Computed values

## tetragonal Br1 Cl1 Ti1 (P4/nmm, no. 129)
vdW-DF-C09 results
remark: doubtful
m_e*: 0.72 mₑ